DFT results

* the sublimation 1/3 Ru3(CO)12(s) → RuC4O4(g), molecular crystal, space group P21/c, 4 formula units per primitive cell: rev-vdW-DF2 (remark: this method missed its lab check on differences between like compounds; probably too high, as the crystal has no thermal expansion or disorder) solid-to-vapor entropy change at 1 bar and 298 K 218 J/(mol K)
* solid Cu(S2CNMe2)2, molecular crystal, SG C2/c, 4 f.u./primitive cell: rev-vdW-DF2 (remark: this method missed its lab check on differences between like compounds; probably too high, as the crystal has no thermal expansion or disorder; a very soft mode may overstate the entropy and pressure) solid-to-vapor entropy change at 1 bar and 298 K 249 J/(mol K)
* sublimation 1/2 Mg2(dmamp)2(acac)2(s) → MgC11H21NO3(g), molecular crystal, SG P-1, 1 f.u./primitive cell: rev-vdW-DF2 (remark: this method missed its lab check on differences between like compounds; probably too high, as the crystal has no thermal expansion or disorder) solid-to-vapor entropy change at 1 bar and 298 K 257 J/(mol K)
* sublimation 1/2 Zn2(C5Me5)2(s) → ZnC10H15(g), molecular crystal, SG P-1, 2 f.u./primitive cell: rev-vdW-DF2 (remark: this method missed its lab check on differences between like compounds; probably too high, as the crystal has no thermal expansion or disorder; a very soft mode may overstate the entropy and pressure) solid-to-vapor entropy change at 1 bar and 298 K 229 J/(mol K)
* sublimation 1/2 Ti2(C6H15NSi)2(NMe2)4(s) → TiC10H27N3Si(g) (C6H15NSi has SMILES CC(C)(C)[Si](C)(C)[N-2]), molecular crystal, SG P21/c, 2 f.u./primitive cell: rev-vdW-DF2 (remark: this method missed its lab check on differences between like compounds; probably too high, as the crystal has no thermal expansion or disorder) solid-to-vapor entropy change at 1 bar and 298 K 265 J/(mol K)
* solid In(hfac)(Me)2, disordered molecular crystal modeled as ordered, space group I41/a, 8 formula units in the primitive cell: rev-vdW-DF2 (remark: this method missed its lab check on differences between like compounds; probably too high, as the crystal has no thermal expansion or disorder; the volume may be wrong, to judge by measurements; a free molecule has an imaginary mode) solid-to-vapor entropy change at 1 bar and 298 K 250 J/(mol K)
* Mo<sub>4</sub>F<sub>20</sub>(s) → Mo<sub>4</sub>F<sub>20</sub>(g), molecular crystal, SG C2/m, 1 f.u./primitive cell: rev-vdW-DF2 (remark: this method missed its lab check on differences between like compounds; probably too high, as the crystal has no thermal expansion or disorder; the crystal's vibrations may need more k-points; a very soft mode may overstate the entropy and pressure) solid-to-vapor entropy change at 1 bar and 298 K 275 J/(mol K)
* sublimation 1/2 Zn2(C10H24N3O)2(Et)2(s) → ZnC12H29N3O(g) (C10H24N3O has SMILES CN(C)CC([O-])(CN(C)C)CN(C)C), molecular crystal, SG P-1, 1 f.u./primitive cell: rev-vdW-DF2 (remark: this method missed its lab check on differences between like compounds; probably too high, as the crystal has no thermal expansion or disorder) solid-to-vapor entropy change at 1 bar and 298 K 249 J/(mol K)
* the sublimation In2(C6H12NO)2(Me)4(s) → In2(C6H12NO)2(Me)4(g) (C6H12NO has SMILES CC([O-])=NC(C)(C)C), molecular crystal, space group P-1, hypothetical packing copied from the Al analogue: rev-vdW-DF2 (remark: this method missed its lab check on differences between like compounds; probably too high, as the crystal has no thermal expansion or disorder) solid-to-vapor entropy change at 1 bar and 298 K 260 J/(mol K)
* solid Pd(acac)2, molecular crystal, space group P21/c, 2 formula units per primitive cell: rev-vdW-DF2 (remark: this method missed its lab check on differences between like compounds; probably too high, as the crystal has no thermal expansion or disorder) solid-to-vapor entropy change at 1 bar and 298 K 235 J/(mol K)
* solid Hf(C5H4SiMe3)(C7H7) (C5H4SiMe3 has SMILES C[Si](C)(C)c1cc[cH-]c1, C7H7 has SMILES C1=CC=C[CH-]C=C1), hypothetical molecular crystal isostructural with its zirconium counterpart, space group P21/c, 4 formula units per primitive cell: rev-vdW-DF2 (remark: this method missed its lab check on differences between like compounds; probably too high, as the crystal has no thermal expansion or disorder) solid-to-vapor entropy change at 1 bar and 298 K 225 J/(mol K)
* the sublimation Zr2(thd)2(OiPr)6(s) → Zr2(thd)2(OiPr)6(g), molecular crystal, space group P-1, 1 formula unit per primitive cell, an ordered model of a disordered crystal: rev-vdW-DF2 (remark: this method missed its lab check on differences between like compounds; probably too high, as the crystal has no thermal expansion or disorder; a very soft mode may overstate the entropy and pressure) solid-to-vapor entropy change at 1 bar and 298 K 329 J/(mol K)
* formation of RhF<sub>5</sub>(g) from 1/4 Rh<sub>4</sub>F<sub>20</sub>(s), molecular crystal, SG P21/c, 2 f.u./primitive cell: rev-vdW-DF2 (remark: this method missed its lab check on differences between like compounds; probably too high, as the crystal has no thermal expansion or disorder; the crystal's vibrations may need more k-points; a free molecule has an imaginary mode; a free molecule's electronic state is unsure) solid-to-vapor entropy change at 1 bar and 298 K 212 J/(mol K)
* crystalline Cr(CO)<sub>6</sub>, 4 formula units per primitive unit cell of the Pnma molecular crystal: rev-vdW-DF2 (remark: this method missed its lab check on differences between like compounds; probably too high, as the crystal has no thermal expansion or disorder) solid-to-vapor entropy change at 1 bar and 298 K 192 J/(mol K)
* sublimation Al2(NHtBu)2Cl4(s) → Al2(NHtBu)2Cl4(g), hypothetical molecular crystal isostructural with its gallium counterpart, space group P21/c, 2 formula units per primitive cell: rev-vdW-DF2 (remark: this method missed its lab check on differences between like compounds; probably too high, as the crystal has no thermal expansion or disorder; a very soft mode may overstate the entropy and pressure) solid-to-vapor entropy change at 1 bar and 298 K 227 J/(mol K)
* sublimation Zr2(acac)2(OiPr)6(s) → Zr2(acac)2(OiPr)6(g), molecular crystal, SG P-1, 1 f.u./primitive cell: rev-vdW-DF2 (remark: this method missed its lab check on differences between like compounds; probably too high, as the crystal has no thermal expansion or disorder; the volume may be wrong, to judge by measurements) solid-to-vapor entropy change at 1 bar and 298 K 339 J/(mol K)
* the sublimation 1/2 Ga2(NiPr2)2H4(s) → GaC6H16N(g), molecular crystal, space group C2/c, 2 formula units per primitive cell, hypothetical packing copied from the Al analogue: rev-vdW-DF2 (remark: this method missed its lab check on differences between like compounds; probably too high, as the crystal has no thermal expansion or disorder; a very soft mode may overstate the entropy and pressure) solid-to-vapor entropy change at 1 bar and 298 K 219 J/(mol K)
* crystalline Au(PF<sub>3</sub>)Cl, 4 formula units per primitive unit cell of the Pnma molecular crystal: rev-vdW-DF2 (remark: this method missed its lab check on differences between like compounds; probably too high, as the crystal has no thermal expansion or disorder) solid-to-vapor entropy change at 1 bar and 298 K 177 J/(mol K)
* solid Ni(C12H28NP2STe)2 (C12H28NP2STe has SMILES CC(C)P(=S)(N=P([Te-])(C(C)C)C(C)C)C(C)C), molecular crystal, SG P-1, 1 f.u./primitive cell: rev-vdW-DF2 (remark: this method missed its lab check on differences between like compounds; probably too high, as the crystal has no thermal expansion or disorder) solid-to-vapor entropy change at 1 bar and 298 K 311 J/(mol K)
* crystalline TiCl<sub>4</sub>, molecular crystal, SG P21/c, 4 f.u./primitive cell: rev-vdW-DF2 (remark: this method missed its lab check on differences between like compounds; probably too high, as the crystal has no thermal expansion or disorder) solid-to-vapor entropy change at 1 bar and 298 K 153 J/(mol K)
* sublimation 1/2 In2(C7H10F6NO2)2(Me)4(s) → InC9F6H16NO2(g) (C7H10F6NO2 has SMILES COCCNCC([O-])(C(F)(F)F)C(F)(F)F), molecular crystal, SG P21/c, 2 f.u./primitive cell: rev-vdW-DF2 (remark: this method missed its lab check on differences between like compounds; probably too high, as the crystal has no thermal expansion or disorder) solid-to-vapor entropy change at 1 bar and 298 K 246 J/(mol K)
* solid Bi(Me)3, molecular crystal, space group P-1, 2 formula units per primitive cell: rev-vdW-DF2 (remark: this method missed its lab check on differences between like compounds; probably too high, as the crystal has no thermal expansion or disorder) solid-to-vapor entropy change at 1 bar and 298 K 163 J/(mol K)
* solid In(C7H14NOS)3 (C7H14NOS has SMILES CC(C)N(C(=O)[S-])C(C)C), molecular crystal, SG P-1, 2 f.u./primitive cell: rev-vdW-DF2 (remark: this method missed its lab check on differences between like compounds; probably too high, as the crystal has no thermal expansion or disorder; a very soft mode may overstate the entropy and pressure) solid-to-vapor entropy change at 1 bar and 298 K 317 J/(mol K)
* solid Ga(C3H9As)Cl3 (C3H9As has SMILES C[As](C)C), molecular crystal, space group P21/m, 2 formula units per primitive cell: rev-vdW-DF2 (remark: this method missed its lab check on differences between like compounds; probably too high, as the crystal has no thermal expansion or disorder) solid-to-vapor entropy change at 1 bar and 298 K 217 J/(mol K)
* solid In(C9H11F6N2O)(Me)2 (C9H11F6N2O has SMILES CN(C)CCN=C(C=C([O-])C(F)(F)F)C(F)(F)F), disordered molecular crystal modeled as ordered, space group P21/c, 4 formula units in the primitive cell: rev-vdW-DF2 (remark: this method missed its lab check on differences between like compounds; probably too high, as the crystal has no thermal expansion or disorder) solid-to-vapor entropy change at 1 bar and 298 K 233 J/(mol K)
* InBr<sub>3</sub>(s) → InBr<sub>3</sub>(g), C2/m, layered, Z(primitive) = 2: rev-vdW-DF2 (remark: this method missed its lab check on differences between like compounds; probably too high, as the crystal has no thermal expansion or disorder; the volume may be wrong, to judge by measurements) solid-to-vapor entropy change at 1 bar and 298 K 196 J/(mol K)
* the sublimation Ta2Br10(s) → Ta2Br10(g), molecular crystal, space group C2/m, 3 formula units per primitive cell: rev-vdW-DF2 (remark: this method missed its lab check on differences between like compounds; probably too high, as the crystal has no thermal expansion or disorder) solid-to-vapor entropy change at 1 bar and 298 K 215 J/(mol K)
* solid CH3GeNO (SMILES O=C=[N][GeH3]), 4 formula units per primitive unit cell of the Pnma molecular crystal: rev-vdW-DF2 (remark: this method missed its lab check on differences between like compounds; probably too high, as the crystal has no thermal expansion or disorder) solid-to-vapor entropy change at 1 bar and 298 K 176 J/(mol K)
* sublimation Cu2(C9H19N2O)2(s) → Cu2(C9H19N2O)2(g) (C9H19N2O has SMILES CCOC(=NC(C)C)[N-]C(C)C), molecular crystal, SG P21/c, 2 f.u./primitive cell: rev-vdW-DF2 (remark: this method missed its lab check on differences between like compounds; probably too high, as the crystal has no thermal expansion or disorder; a very soft mode may overstate the entropy and pressure) solid-to-vapor entropy change at 1 bar and 298 K 300 J/(mol K)
* Mo<sub>2</sub>(O<sub>2</sub>CCF<sub>3</sub>)<sub>4</sub>(s) → Mo<sub>2</sub>(O<sub>2</sub>CCF<sub>3</sub>)<sub>4</sub>(g), molecular crystal, SG P-1, 1 f.u./primitive cell: rev-vdW-DF2 (remark: this method missed its lab check on differences between like compounds; probably too high, as the crystal has no thermal expansion or disorder; a very soft mode may overstate the entropy and pressure) solid-to-vapor entropy change at 1 bar and 298 K 272 J/(mol K)
* MoOF<sub>4</sub>(s) → MoOF<sub>4</sub>(g), polymeric chains, space group P21/c, 8 formula units in the primitive cell: rev-vdW-DF2 (remark: this method missed its lab check on differences between like compounds; probably too high, as the crystal has no thermal expansion or disorder) solid-to-vapor entropy change at 1 bar and 298 K 178 J/(mol K)
* formation of TaCl<sub>4</sub>F(g) from 1/4 Ta<sub>4</sub>Cl<sub>16</sub>F<sub>4</sub>(s), molecular crystal, SG I-4, 1 f.u./primitive cell: rev-vdW-DF2 (remark: this method missed its lab check on differences between like compounds; probably too high, as the crystal has no thermal expansion or disorder) solid-to-vapor entropy change at 1 bar and 298 K 190 J/(mol K)